Computed values

- SiO$_{2}$/Si(111) (model 2), O atom (bonded to 2 Si at 1.62 to 1.66 Å with an angle of 126°; 0.1 Å into the Si from the interface) in a stack: HSE06 (remark: one small model of the interface) oxygen partial atomic charge (IAO scheme, ground state) -0.91 e
- Al-doped HfO$_{2}$/SiO$_{2}$ bilayer on the Si(001) substrate, O atom (bonded to 2 Si at 1.60 to 1.64 Å with an angle of 152°; 3.3 Å from the defect's centre; 1.0 Å into the amorphous SiO2 from the Si/SiO2 interface at the channel's upper face) at a Si dangling bond (backed by three Si) (charge 0; spin moment 1 μB; 0.7 Å into the Si from the Si/SiO2 interface at the channel's upper face) in a stack: HSE06 (remark: one small model of the interface) oxygen partial atomic charge (IAO scheme, ground state) -0.90 e